## NbFeLiO₄ (space group Imm2, #44)
r²SCAN+U results
heat of formation: -2.42 eV atom⁻¹